| formula | system | functional | remark | relative energy (perovskite = 0) [meV per formula unit] |
|---|---|---|---|---|
| 4H hexagonal BaTiO3 | stress-free | DFT (LDA) | not checked against measurements; the 4H hexagonal cell's phonons weren't tested | 245.5 |
| 4H hexagonal KTaO3 | stress-free | r2SCAN+rVV10 | not checked against measurements; the 4H hexagonal cell's phonons weren't tested | 671.9 |
| DyAlO$_3$ (4H) | fully optimized at 0 GPa | DFT-PBEsol | not checked against measurements; the 4H hexagonal cell's phonons weren't tested | 564.0 |
| BiAlO$_3$ (4H) | fully optimized at 0 GPa | DFT-PBEsol | not checked against measurements; the 4H hexagonal cell's phonons weren't tested | 245.1 |